First-principles data

When triclinic PtTb₆Br₁₀ (space group #2) is calculated with r2SCAN+rVV10, the average volume per atom is 31.2 Å³ per atom.
We ran optB86b-vdW on rhombohedral As₂Te₂Se (space group #166) and found that its average volume per atom is 26.6 Å³ per atom.
When the (010) surface of SbAs3 (space group Cm) is calculated with r2SCAN+rVV10, the surface energy is 0.97 J/m2.
We ran r2SCAN on monoclinic AlCaGeN₃ (space group #4) and found that its average volume per atom is 12.5 Å³ per atom.
When KAu5 (space group P6/mmm) is calculated with r2SCAN, the calculated density is 13.25 g/cc, the energy relative to competing phases is -43 meV per atom, the cohesive energy is 3.24 eV per atom and the DOS at E_F is 0.22 per eV per atom.
We ran r2SCAN on Ca3CuGa2P3S (space group R3m) (no spin) and found that its calculated density is 3.59 g/cc and its cohesive energy is 4.04 eV per atom.
When the (010) surface of GaAlSe3 (space group Cc) is calculated with r2SCAN+rVV10, the surface energy is 0.53 J/m2.
When tetragonal NiTa (space group #129) (compare: mixture) is calculated with PBEsol against the same mixture relaxed again, the PBEsol energy relative to the mixture of competing phases is 50 meV per atom.